First-principles data

According to SevenNet-0 (machine-learned potential), Eu2RuH6 (Fm-3m, cubic) has a mean atomic volume of 11.7 Å³/atom. At the PBEsol level, La3P2 (R-3m) shows a mean atomic volume of 30.9 Å³/atom. At the r2SCAN level, BaSrCa2Au4In4 (C2/m, monoclinic) shows a mean atomic volume of 26.7 Å³/atom. According to r2SCAN, Ba2Zn2SiSn (P-6m2, hexagonal) has a mean atomic volume of 29.4 Å³/atom. According to SevenNet-l3i5 (machine-learned potential), Ni3AgCu4 (Pmm2, orthorhombic) has a mean atomic volume of 12.1 Å³/atom. At the PBEsol level, InAl3AsSb3 (Pm) shows a mean atomic volume of 28.9 Å³/atom. At the PBEsol level, La3NdS4F4 (I4mm, tetragonal) shows a mean atomic volume of 18.1 Å³/atom. At the PBEsol level, AgCu2GaS4 (Fmm2, orthorhombic) shows a mean atomic volume of 18.8 Å³/atom. According to HSE06, InAsS3Se (P1, triclinic) has a mean atomic volume of 27.9 Å³/atom. At the PET-OMAD-S+D3(BJ) (machine-learned potential) level, Hg5S2Te3 (I-4m2) shows a mean atomic volume of 29.6 Å³/atom. According to r2SCAN, SrNi2Zn3 (Cmcm, orthorhombic) has a mean atomic volume of 16.9 Å³/atom. At the r2SCAN level, InAl2PSb2 (P3m1, trigonal) shows a mean atomic volume of 28.1 Å³/atom.